Simulation summary

1. 5-layer stack of BN in Ab Bc Ab Bc Cb stacking, stacking order: bottom → top, anions: uppercase: optB86b-vdW (remark: not checked against measurements) mean on-site electrostatic potential of layer 2 with respect to that of layer 1 (layers labeled from the bottom) 157.0 mV, mean on-site electrostatic potential of layer 3 with respect to that of layer 2 (layers labeled from the bottom) -133.2 mV, mean on-site electrostatic potential of layer 4 with respect to that of layer 3 (layers labeled from the bottom) 137.3 mV, mean on-site electrostatic potential of layer 5 with respect to that of layer 4 (layers labeled from the bottom) -19.2 mV
2. 5-layer WS2 with AbA BcB AbA BcB AbA stacking, stacking order: bottom → top, anions: uppercase: rev-vdW-DF2 with spin-orbit coupling (remark: not checked against measurements) mean on-site electrostatic potential of layer 2 with respect to that of layer 1 (layers labeled from the bottom) -50.7 mV, mean on-site electrostatic potential of layer 3 with respect to that of layer 2 (layers labeled from the bottom) 59.3 mV, mean on-site electrostatic potential of layer 4 with respect to that of layer 3 (layers labeled from the bottom) -59.3 mV, mean on-site electrostatic potential of layer 5 with respect to that of layer 4 (layers labeled from the bottom) 50.7 mV